DFT results

W impurity at the Sigma 3 (112) symmetric tilt boundary about [1-10] in bcc Mo (one solute atom per 0.73 nm²) was studied in PBEsol (remark: the same calculation in r2SCAN missed its lab check), where its minimum segregation energy over all sites, relative to a substitutional site in bulk Mo (negative if bound) equals 0.01 eV.